Calculated properties

rVV10 gives MgCuZn2O4 [Pmm2] a density of 4.464 g/cm3, a ⟨d_NN⟩ of 1.977 Å, a lattice parameter a of 3.697 Å, a cell length b of 7.187 Å, a lattice parameter c of 3.957 Å and a ⟨d_NN⟩ (Cu site, 4-fold coordination) of 1.980 Å.
GGA-PBEsol predicts that Au2SnS3 [Cc] has a density of 7.393 g/cm3, a ⟨d_NN⟩ of 2.328 Å, a lattice parameter a of 7.062 Å, a cell length b of 11.95 Å, a lattice parameter c of 7.004 Å and an angle β between the conventional lattice vectors a and c of 112.3 degrees.